With detailed balance with unit sticking on rev-vdW-DF2, we obtain for MoOBr4 adsorbed on Si-terminated Mo3Si(110) (remark: this method missed its lab check on binding energies) a log10 of the desorption rate constant in s⁻¹ (200 °C) of -21.6, a log10 of the desorption rate constant in s⁻¹ (300 °C) of -14.7 and a log10 of the desorption rate constant in s⁻¹ (400 °C) of -9.9.

Calculations on the reaction [I]* + Hf(NMe2)4 → NMe2* + [I]Hf(NMe2)3 (Hf(NMe2)4 = tetrakis(dimethylamido)hafnium) at a full inhibitor layer of iodoethane (bound by EtI → C2H4* + I* + ½ H2; 2.7 per nm²), less one molecule per cell, on W(110) (clean surface) (A = 1.48 nm², P = 10 Pa) with transition-state theory on optB88-vdW//r²SCAN+rVV10 (remark: not checked against measurements; from a constrained structure, not a true saddle; the reference layer relaxed to a lower form; with estimated vibrations) yield a log10 of the rate constant of the reaction from the adsorbed state in s⁻¹ (250 °C) of 0.2.